| compound | symmetry | system | functional | remark | result |
|---|---|---|---|---|---|
| Au4Sn | C2/m, No. 12 | - | r2SCAN | - | free-carrier plasma frequency 6.47 eV; Fermi-surface rms average of vF 10.5 ×10⁵ m/s; ρλ 13.0 ×10⁻¹⁶ Ω m²; smallest intraband plasma frequency 6.20 eV; highest plasma frequency ωp in any direction 6.90 eV; figure of merit ρλ along the optimal transport axis 11.2 ×10⁻¹⁶ Ω m² |
| VSn4 | Im-3m, No. 229 | - | r2SCAN | - | mean Bader charge on vanadium atoms 0.80 e; mean Bader charge on tin atoms -0.20 e |
| CrFe7 | I4/mmm, No. 139 | - | r2SCAN | - | occupation n_3d per Cr atom 5.0; chromium 3d band centre (filled states only, Fermi level at zero) -3.32 eV; occupation n_3d per Fe atom 6.8; iron 3d band centre (filled states only, Fermi level at zero) -2.69 eV |
| RaAu2F8 | I-4 | - | r2SCAN | - | mean Bader charge on radium atoms 1.82 e; mean Bader charge on gold atoms 1.54 e; mean Bader charge on fluorine atoms -0.61 e |
| Cs2CaEuSb2 | P-4m2 | - | r2SCAN+rVV10 | - | net magnetization 0.00 μ_B/atom |
| BiTi2TaO8 | C2/m, No. 12 | - | r2SCAN | - | electron effective mass along b 2.2 m₀; electron m* at 14° relative to the a axis 2.8 m₀; me* (14° from c*) 3.2 m₀ |
| CaHClF2 | P21/m, No. 11 | - | r2SCAN | - | computed Eg 6.43 eV |
| K3AcNb2O8 | P-3m1 | - | r2SCAN with spin–orbit coupling | - | spin-orbit-induced spin splitting in the valence band 0.00 meV; spin-splitting coefficient αVB 0.00 eV Å; SOC-induced conduction-band spin splitting 0.00 meV; conduction-band spin-splitting coefficient α 0.00 eV Å |
| Y3Se2S | Immm, No. 71 | - | r2SCAN | - | lightness in the CIE L*a*b* color space 83; a* coordinate in CIELAB color space -2; b* 37; CIELAB chroma C* 37 |
| DyCuPb | P63mc | - | HSE06 | 4f levels left out | computed Eg 0.00 eV |
| Sc3HfCu2 | P4mm, No. 99 | - | r2SCAN | - | μ_Hf 0.07 μB |
| Ni3Ge | P63/mmc, No. 194 | - | r2SCAN | - | width of the hyperbolic region 0.00 eV; average imaginary part of the interband relative permittivity (800–2500 nm) 41 |
| FrEuCl3 | P4/mbm, No. 127 | Mössbauer hyperfine parameters of 151Eu | r2SCAN+rVV10 | - | isomer shift (IS) at the Eu site relative to EuF3 -13.4 mm/s; quadrupolar coupling constant at the Eu nucleus 1.70 mm/s; electric field gradient (EFG) Vzz at europium nuclei 1.35 ×10²¹ V/m²; EFG asymmetry parameter η at the Eu site 0.00 |
| ZrTeS | C2/m, No. 12 | - | r2SCAN+rVV10 | - | Pugh's ratio B/G 1.54; compressional wave velocity 3.31 km/s; vt 1.95 km/s; Debye velocity 2.16 km/s; θ_Debye 214 K; κph,min 0.44 W/mK |
| Ce(AsO4)F | Pnma, No. 62 | - | r2SCAN | - | elastic tensor component C11 193 GPa; elastic tensor component C12 36.5 GPa; elastic tensor component C13 71.0 GPa; elastic tensor component C22 196 GPa; elastic tensor component C23 57.3 GPa; elastic tensor component C33 167 GPa |
| ScMoB2 | Pmc21, No. 26 | - | r2SCAN | - | ρλ product along the least favorable axis 47.2 ×10⁻¹⁶ Ω m² |